Simulation summary

ωB97X-D3(BJ) predicts that the gas-phase formation of InCl2I and SiH2ClI from InCl3 and SiH2I2 via ligand exchange has a 298 K reaction entropy at 1 bar of 13.0 J/(mol K) and a zero-point energy correction to the reaction enthalpy of 0.9 kJ mol⁻¹.
r2SCAN meta-GGA gives the recoil ejection of O from the surface of aluminum (111) (clean starting surface, added oxygen coverage 7.3 nm⁻²) (kick along the outward normal to the O atom, which has 3 O-Al bonds to the surface and is outermost, 0.83 nm² cell at 0 K) a mean length of its O–Al bonds with the surface prior to the kick of 1.81 Å, a Bader effective charge of the struck oxygen atom before momentum transfer of -1.73 e and a mean Bader charge on the bonded Al neighbors before the kick of 1.52 e.
harmonic transition-state theory on RPBE//rev-vdW-DF2 predicts that the reaction Ir(cod)(Cp)* → Ir(cyclo[CCHCHCHCH])(cod)* + H* on Ir(211) precovered with 7.7 CO per nm² (1.82 nm² cell, cod: 1,5-cyclooctadiene) (remark: the saddle has no imaginary mode on a rigid slab; the barrier may be too low, as DFT didn't follow the whole path; any barrier to entering the layer is left out; may be too fast, as any rise to the separated fragments isn't counted) has a log10 of the probability of reaction per impinging gas molecule at 300 °C, provided the layer does not block it of -22.3.
PBEsol on rescaled r2SCAN geometries gives (-111) cleavage through a layer of interstitial H in monoclinic HfO2 (hafnium(IV) oxide) [P21/c] (baddeleyite structure, axes a < b < c, β = 100°, 4.57 H per nm² or 2 per primitive cell of the plane, neutral cell, cut between atomic planes 0.67 Å apart, with O outermost on both sides) (remark: not checked against measurements) a change in rigid work of separation per H atom relative to the pure crystal of -0.40 eV, a maximum traction under rigid separation (estimated at the r2SCAN peak-traction opening) of 24.6 GPa and a relative change in maximum cleavage stress with respect to the pristine crystal, estimated at the separation where the r²SCAN traction peaks of -10.3 %.
r2SCAN meta-GGA predicts that an In atom (neighbours O at 2.08, 2.11, 2.15, 2.17 and 2.20 Å; nearest metal Zn at 3.12 Å; 2.37 Å from the defect) at an O vacancy with one H 3.1 Å away (charge 0; as H on metal; the missing O was bonded to 1 In, 1 Ga and 2 Zn; the metals nearest to the vacant site are Zn at 1.9 Å, In at 2.2 Å, In at 2.4 Å, Ga at 2.7 Å and Ga at 3.4 Å) in a-InGaZnO (In:Ga:Zn = 4:2:3) (remark: not checked against measurements; a learned potential made the glass; it may ionize in a larger cell; this method's Ga and In couplings were 30 to 70% too small in two measured radicals; the isotropic part lacks core polarization; this form is never the stable one in HSE06) has an A_iso(¹¹⁵In) of 182 MHz, a ¹¹⁵In hyperfine coupling tensor principal component (smallest in magnitude) of 179 MHz, an A_mid(¹¹⁵In) (hyperfine principal value of intermediate magnitude) of 180 MHz and a largest-magnitude principal value of the ¹¹⁵In hyperfine tensor of 187 MHz.
r2SCAN meta-GGA predicts that Hf solute at the (11-21)[1-100] symmetrical tilt grain boundary in hcp Ru (one solute atom per 0.84 nm²) (remark: this method missed its lab check) has a solute segregation energy to the lowest-energy site from a substitutional site in bulk Ru (negative if bound) of -0.50 eV.
r2SCAN+rVV10 predicts that an O atom (in Cl2MoO; bonded to Mo) of the adsorbed product of the step MoO2Cl2 → MoOCl2* + O* on Cu(111) (clean surface) (coverage 1.14 per nm²) (remark: not fully relaxed in its magnetic state; the product may have lower forms) has a d(O–Mo) of 1.66 Å and a perpendicular height above the outermost heavy atom of the adsorbate-free substrate of 2.9 Å.
ωB97M-V/SMD//B3LYP-D4 predicts that the second intermediate in the aqueous cleavage of the Si-H bond of SiH(CH3)2-H (a cluster model of hydrogen-rich SiC or SiCO) by OH⁻ (3 further explicit waters, etchant at 1 mol/L, associative path; at this point: with the bond broken and a new group on the center) has an intrinsic atomic orbital (IAO) charge on the Si center of 1.41 e, a partial charge on the leaving hydrogen from intrinsic atomic orbital analysis of -0.59 e and a Wiberg bond index (WBI) for the new Si-O bond of 0.76.